DFT results

We ran HSEsol on the point defect Bi_{Ge} (site 5 of 5) in SiGe5N8 (space group Pm, #6) (1 in 10) and found that its theoretical HOMO-LUMO energy gap ΔEHL is 0.000 eV.
When the point defect P_{In}^{×} in InGaPSb (space group Pmm2, #25) (under -1.6% of biaxial strain in the (001) plane (on the ordered crystal's own axes), 32-atom cell) is calculated with GGA-PBE, the theoretical HOMO-LUMO energy gap ΔEHL is 0.000 eV.
We ran GGA-PBE on Zn substituting for Cu in TiCuAl (space group P3m1) (11.1% Zn) and found that its theoretical HOMO-LUMO energy gap ΔEHL is 0.000 eV.
When the point defect Va_{Ge}^{×} (site 4 of 7) in SiGe7 (space group P3m1, #156) (32-atom cell) is calculated with GFN1-xTB (tight binding), the theoretical HOMO-LUMO energy gap ΔEHL is 0.000 eV.
We ran HSE06@PBE on the point defect Va_{S}^{×} (next to 4 Pb and 2 Sn) in PbSnS2 (space group P-1, #2) (32-atom cell) and found that its theoretical HOMO-LUMO energy gap ΔEHL is 0.197 eV.
We ran PW91 on InGa2PAs2 (space group P3m1, #156) and found that its theoretical HOMO-LUMO energy gap ΔEHL is 0.000 eV.
When the point defect Pb_{Sb} in Y2Pt2BiSb (space group R3m, #160) (1 in 4) is calculated with GGA-PBEsol, the theoretical HOMO-LUMO energy gap ΔEHL is 0.000 eV.
We ran HSE03 on the point defect P_{O} (site 3 of 3) in TiSi2O6 (space group C2, #5) (16.7% P) and found that its theoretical HOMO-LUMO energy gap ΔEHL is 1.729 eV, its net μ_spin per cell is 1 Bohr magnetons and its largest local magnetic moment (spin contribution) is 0.372 Bohr magnetons.
When Ga3As2Sb (space group P3m1, #156) is calculated with HSE03 (remark: doubtful: the step to a band edge, which was taken from another method's bands, may not hold here), the theoretical HOMO-LUMO energy gap ΔEHL is 0.000 eV.
When the point defect P_{Se} (site 2 of 3) in Tl2Ga2SSe3 (space group P3m1, #156) (16.7% P) is calculated with r²SCAN+D3(BJ), the theoretical HOMO-LUMO energy gap ΔEHL is 0.000 eV.
We ran GFN1-xTB (tight binding) on the point defect Va_{Ge}^{×} (site 3 of 5) in SnSi4Ge5 (space group Cm, #8) (30-atom cell) and found that its theoretical HOMO-LUMO energy gap ΔEHL is 0.000 eV.
When the point defect Mo_{Te}^{×} (next to 3 Mo) in WMoSe2Te2 (space group P3m1, #156) (24-atom cell) is calculated with r²SCAN, the theoretical HOMO-LUMO energy gap ΔEHL is 0.000 eV.
We ran GGA-PBEsol on the point defect Se_{S}^{×} in Mn2SSe (space group R-3m, #166) (28-atom cell) and found that its theoretical HOMO-LUMO energy gap ΔEHL is 0.198 eV and its theoretical largest Eg near the Fermi energy is 0.229 eV.
We ran HSE on the point defect Va_{Ge}^{×} (site 8 of 8) in Ge2Si (space group P3m1, #156) (36-atom cell) and found that its theoretical HOMO-LUMO energy gap ΔEHL is 0.000 eV.
We ran PBE0 on the point defect Bi_{Se} in Mg4SSeTe2 (space group Pm, #6) (1 in 4) and found that its theoretical HOMO-LUMO energy gap ΔEHL is 0.000 eV.
When a neutral H interstitial in NiS (space group P42/mmc) (32-atom cell) is calculated with GGA-PBEsol, the theoretical HOMO-LUMO energy gap ΔEHL is 0.000 eV.